Simulation summary

[r2SCAN meta-GGA] UMoC2 (Pnma) (remark: the magnetic order is undecided): largest atomic moment = 0.90 μB, magnetisation = 0.00 T, size of the spin polarisation at Fermi level = 0.0 %, lead of parallel spins over the best other order = -3 meV per magnetic atom
[DFT (PBE)] zinc metavanadate (I4/mmm): energy of formation = -2.18 eV/atom
[PBE force theorem, Monte Carlo] manganese monoxide (Cmc2_1), transition: Néel: Néel temperature by the force theorem = 533 K; vs expt.: MnO (Fm-3m): Néel temperature 122 K (bulk)
[r2SCAN meta-GGA] CoAsP2 (Immm): net moment = 0.00 μB/atom
[HSEsol] Cs2PdI3Cl3 (R3m): energy of formation = -1.11 eV/atom
[DFT (PBE)] ordered Ta0.5Nb0.5B (Pmc2_1): density = 10.73 g/cm³, energy above competing phases = 4 meV/atom, cohesive energy = 7.72 eV/atom, states at Fermi level = 0.21 per eV per atom
[r2SCAN+rVV10] Gd2CCl2 (P3m1): density = 5.93 g/cm³, energy above competing phases = 64 meV/atom, cohesive energy = 5.49 eV/atom
[DFT (PBE)] CaSnO2(OH)2 (P2_1/c): density = 4.39 g/cm³, energy above competing phases = 17 meV/atom, cohesive energy = 4.54 eV/atom